Simulation summary

formula	system	method	remark	result
Ge on Cu's site in amorphous Cu50Ta50	mean over sites	r2SCAN	not checked against measurements; a learned potential made the glass; only 2 sites gave a value	substitution energy with bulk Ge and bulk Cu as reference states -0.67 eV
Pd-substituted hexagonal MoSi₂(10-11) (one Mo site, 1.7 Å below the Si-terminated surface)	-	BEEF-vdW on rescaled rev-vdW-DF2 geometries	the same calculation in rev-vdW-DF2 missed its lab check on pure metals	substitution energy of Pd for Mo relative to bulk Pd and bulk Mo 0.79 eV; E_segr from a like site at 4.6 Å depth to this site (negative if exothermic) -0.73 eV
single niobium solute atom on a substitutional site 4.5 Å below the (111) surface of palladium	-	BEEF-vdW on rescaled rev-vdW-DF2 geometries	the same calculation in rev-vdW-DF2 missed its lab check on pure metals	substitution energy of Nb for Pd relative to bulk Nb and bulk Pd -2.67 eV
substitutional Ir at the Ti site 4.6 Å below the Si/Ti-terminated C54-TiSi₂(131) surface	shortest axis a, longest axis c	r²SCAN+rVV10 on rescaled rev-vdW-DF2 geometries	the same calculation in rev-vdW-DF2 missed its lab check on pure metals	substitution energy of Ir for Ti relative to bulk Ir and bulk Ti 0.47 eV
Sc-terminated ScSi(010) slab with Hf substituted at one Sc site 2.6 Å below the surface	c < a < b setting	RPBE on rescaled rev-vdW-DF2 geometries	the same calculation in rev-vdW-DF2 missed its lab check on pure metals	substitution energy of Hf for Sc relative to bulk Hf and bulk Sc 0.14 eV
B on W's site in amorphous W50Si20N30	mean over sites	PBEsol on r²SCAN geometries	not checked against measurements; a learned potential made the glass; the glass settled further at some sites	substitution energy with bulk B and bulk W as reference states 0.66 eV
In_Zr substitutional defect in amorphous Ni₅₀Zr₅₀	averaged over the different sites	RPBE on r²SCAN geometries	not checked against measurements; a learned potential made the glass; only 2 sites gave a value	substitution energy with bulk In and bulk Zr as reference states 0.00 eV
Si-terminated IrSi(011) slab with Pd substituted at one Si site 4.5 Å below the surface	b < a < c setting	RPBE on rescaled rev-vdW-DF2 geometries	the same calculation in rev-vdW-DF2 missed its lab check on pure metals; a whole plane shifted sideways, so it may depend on the slab's size	substitution energy of Pd for Si relative to bulk Pd and bulk Si 3.00 eV